Simulation summary

1. ErGa (space group Cmcm): r2SCAN interband ε2 (3 eV) 9.6, interband ε2 (5 eV) 11
2. C19H15NO2 (space group P-1): HSE06 theoretical band gap 2.7 eV
3. Ca3NiSn4 intermetallic (space group Pmmn): r2SCAN mean Bader charge (Ca) 1.34 e, mean Bader charge (Ni) -0.80 e, mean Bader charge (Sn) -0.80 e
4. TlBa2AcO5 (space group Cmc21): r2SCAN energy above hull 38 meV/atom, cohesive energy 5.11 eV/atom, density 7.36 g/cm³, formation energy with spin-orbit coupling -2.453 eV/atom
5. GaS (space group R-3m): r2SCAN+rVV10 bulk over shear modulus 1.59, longitudinal sound speed 4.13 km/s, transverse sound speed 2.41 km/s, mean sound speed 2.68 km/s, Debye temperature 286 K, minimum lattice thermal conductivity 0.64 W/(m K); vs measured: GaS (hexagonal, P63/mmc): Debye temperature 215 K
6. V4RuIr5 intermetallic (space group P4/mmm): r2SCAN reflectance (450 nm) 65 %, reflectance (550 nm) 61 %, reflectance (633 nm) 62 %, reflectance (650 nm) 62 %
7. TiTa3B4 (space group Pmm2): r2SCAN elastic constant (C44) 238 GPa, elastic constant (C55) 211 GPa, elastic constant (C66) 276 GPa
8. Rb3La2BiSe6 (rubidium lanthanum bismuth selenide) (space group C2/m): r2SCAN+rVV10 shifted to the HSE06 gap onset of direct absorption at 1 per μm 3.50 eV, theoretical onset above band gap 0.21 eV, onset of direct absorption at 10 per μm 3.56 eV, direct absorption at 589 nm 0.00 per μm, efficiency of an ideal solar cell 0.5 μm thick by direct absorption 1.2 %
9. Mo2Zn9Al3 intermetallic (space group P-3m1): r2SCAN field gradient Vzz (Mo) -0.26 ×10²¹ V/m², field gradient's asymmetry (Mo) 0.00, quadrupole coupling size (Mo) 0.137 MHz, highest NQR line (Mo) 0.041 MHz, field gradient Vzz (Al) -5.15 ×10²¹ V/m², field gradient's asymmetry (Al) 0.37
10. Ac2Pt3GaSi4 (actinium platinum gallium silicide) (space group P-4m2): r2SCAN unscreened plasma energy of free electrons 4.44 eV, least unscreened plasma energy over polarisations 2.19 eV, lowest plasmon 14.96 eV, sunlight absorbed by an opaque piece 44 %, daylight through a 10 nm film 31 %, width of hyperbolic range 0.00 eV
11. BaPdTe (barium palladium telluride) (space group P6_3/mmc): r2SCAN+rVV10 shear modulus 28.3 GPa, Young's modulus 72.9 GPa, Poisson ratio 0.29, density 7.13 g/cm³, hydrostatic bulk modulus 55.3 GPa, universal anisotropy index 0.21
12. SrAs2P (space group C2/m): r2SCAN colour CIELAB (L*) 68, colour CIELAB (a*) -1, colour CIELAB (b*) -1, colour CIELAB (C*) 2
13. Sc2IrPt intermetallic (space group P4/mmm): r2SCAN mean Bader charge (Sc) 1.66 e, mean Bader charge (Ir) -1.72 e, mean Bader charge (Pt) -1.60 e
14. LaIr2SnSb (lanthanum iridium tin antimonide) (space group P4/nmm): r2SCAN bulk modulus 143 GPa
15. Y3Pt2Zn9 intermetallic (space group Immm): r2SCAN electrons per atom (filled shells, Y 4d) 2.7, band centre from the Fermi level (filled shells, Y 4d) -2.33 eV, electrons per atom (filled shells, Pt 5d) 9.2, band centre from the Fermi level (filled shells, Pt 5d) -3.41 eV, electrons per atom (filled shells, Zn 3d) 10, band centre from the Fermi level (filled shells, Zn 3d) -7.49 eV
16. CsK2NpO5 (cesium potassium neptunium oxide) (space group Immm): r2SCAN r2SCAN gap without the coupling 1.35 eV